Within r2SCAN, Y2RhIrB2N2 (#115) is found to have a R(450 nm) of 33 %, a R(550 nm) of 39 %, a R(633 nm) of 42 % and a R(650 nm) of 41 %.
Within r2SCAN, Mn2Fe3 intermetallic (#123) is found to have a R(450 nm) of 59 %, a R(550 nm) of 62 %, a R(633 nm) of 61 % and a R(650 nm) of 61 %.
ScPtGaGe (C2/m) was studied in r2SCAN, where its R(450 nm) equals 52 %, its R(550 nm) equals 53 %, its R(633 nm) equals 53 % and its R(650 nm) equals 53 %.
LaAuZn4 intermetallic (#63) was studied in r2SCAN, where its R(450 nm) equals 60 %, its R(550 nm) equals 61 %, its R(633 nm) equals 69 % and its R(650 nm) equals 71 %.
Within r2SCAN, Sr2Ag3In2 intermetallic (#63) is found to have a R(450 nm) of 55 %, a R(550 nm) of 59 %, a R(633 nm) of 56 % and a R(650 nm) of 55 %.
Within r2SCAN, Ta5Au intermetallic (#65) is found to have a R(450 nm) of 52 %, a R(550 nm) of 57 %, a R(633 nm) of 60 % and a R(650 nm) of 61 %.
Ta2V3Mn intermetallic (#166) was studied in r2SCAN, where its R(450 nm) equals 64 %, its R(550 nm) equals 62 %, its R(633 nm) equals 64 % and its R(650 nm) equals 63 %.
PtCu2Al6 intermetallic (#71) was studied in r2SCAN, where its R(450 nm) equals 39 %, its R(550 nm) equals 45 %, its R(633 nm) equals 79 % and its R(650 nm) equals 82 %.